First-principles data

quartz (SiO2) [P3221, No. 154], zirconium–sulfur complex (Zr_Si–S_O), charge +3, spin 1/2, about C1 symmetry, nucleus: S with 1 O at 1.58 Å and 1 Si at 2.34 Å, part of the defect and with the most spin / DD-PBE0 on HSE06 geometries (remark: the isotropic part lacks core polarization) / isotropic ³³S hyperfine constant: 49.3 MHz / b(³³S) [A∥ = a + 2b]: 83.6 MHz